1. Sn2Ge6TeSSe6 (Cm, no. 8): PET-MAD-S 1.6 (machine-learned potential) (remark: doubtful: it includes the strain energy of another functional's geometry) energy of mixing from SnGe3SSe3 and SnGe3TeSe3 in the Pm structure 5.954 meV/atom